DFT results

Calculations on an O atom (neighbours Ga at 1.83 Å (which has 3 O), In at 2.03 Å (5 O), Zn at 2.10 Å (4 O); 3.14 Å from the defect) at an O vacancy (charge 0; the missing O was bonded to 1 In, 1 Ga and 1 Zn; nearest metals In at 1.6 Å, Ga at 1.7 Å, Zn at 1.8 Å, In at 3.7 Å and Zn at 4.0 Å) in amorphous InGaZnO4 with a low mass density of 4.75 g cm⁻³ (1 eV broadening applied, energy calibrant: measured ZnO peak) with LAK with a full core hole on r2SCAN geometries (remark: such values missed their lab check; a learned potential made the glass) yield an onset of the O K-edge absorption (where the cross-section reaches 0.25 Mb) of 530.59 eV, a centroid of the O K-edge absorption (over 528 to 548 eV) of 538.37 eV, a peak energy of the O K-edge absorption (1st of 3 peaks) of 531.5 eV, a peak energy of the O K-edge absorption (2nd of 3 peaks) of 536.7 eV and a peak energy of the O K-edge absorption (3rd of 3 peaks) of 539.3 eV.